Calculations on the reaction BuNH2 → C4H10N* + H* (by N-H scission; BuNH2 = butylamine) on W(110) (clean surface) (10 Pa gas pressure, 1.13 nm² cell) with transition-state theory on rev-vdW-DF2//r²SCAN+rVV10 (remark: this method missed its lab check on sticking probabilities; with estimated vibrations) yield a common logarithm of the net per-site reaction rate in s⁻¹ at 150 °C, competition from other reactions ignored of 3.3, a common logarithm of the net per-site reaction rate in s⁻¹ at 250 °C, competition from other reactions ignored of 4.3, a common logarithm of the net per-site reaction rate in s⁻¹ at 350 °C, competition from other reactions ignored of 4.3 and a common logarithm of the net per-site reaction rate in s⁻¹ at 450 °C, competition from other reactions ignored of 3.8.